Co3MoSi3Ge (P1) was studied in r²SCAN, where its mean Ge–neighbor distance (13 nearest neighbors) equals 2.653 angstrom.